First-principles data

Formula	Symmetry	Case	Method	Remark	Result
bare MgO(100)	-	top Mg atom (originally bonded to 5 O) carrying 2 Cl and 2 N2H4 (the surface has 2 H on its O atoms), 1.41 nm² cell	r2SCAN+rVV10	a state may be metastable	atomic charge of Mg from Bader analysis 1.73 e; Σq_Bader over the ligands -1.85 e; outward movement of the Mg atom 2.14 Å; shortest Mg-surface bond distance, d_min 1.97 Å; number of remaining Mg–surface bonds 1
AlGa3P4	P-43m	Mg-for-Al substitution (Mg_Al), chemically ordered alloy	r²SCAN	-	Bader charge of the Mg atom in charge state -1 1.61 e